Calculated properties

Compound & Symmetry & Case & Functional & Result \\
\hline
tetragonal Ca2GeO4 & I4/mmm & under 16 GPa & r²SCAN & elastic modulus C33 421.8 GPa; elastic modulus C44 100.6 GPa; VRH Poisson's ratio 0.278; isotropic aggregate V_P 8.934 km s⁻¹; transverse elastic wave velocity in the polycrystal 4.957 km s⁻¹; Debye temperature from elastic constants 744.7 K \\
tetragonal Nb4Fe2NiPtSn4 & I-4 & - & r²SCAN & elastic modulus C33 289.5 GPa; elastic modulus C44 70.14 GPa; VRH Poisson's ratio 0.302; isotropic aggregate V_P 5.402 km s⁻¹; transverse elastic wave velocity in the polycrystal 2.876 km s⁻¹; Debye temperature from elastic constants 363.2 K \\
hexagonal Zr2RuSi3 & P63/mmc & - & HSE & elastic modulus C33 376.6 GPa; elastic modulus C44 111.3 GPa; VRH Poisson's ratio 0.268; isotropic aggregate V_P 6.976 km s⁻¹; transverse elastic wave velocity in the polycrystal 3.926 km s⁻¹; Debye temperature from elastic constants 525.8 K \\
tetragonal NaAlTiSe4 & I-4 & - & GGA-PBEsol & elastic modulus C33 15.85 GPa; elastic modulus C44 4.23 GPa; median of the energy distribution of optical transitions 3.805 eV; VRH Poisson's ratio 0.372; isotropic aggregate V_P 2.475 km s⁻¹; transverse elastic wave velocity in the polycrystal 1.118 km s⁻¹ \\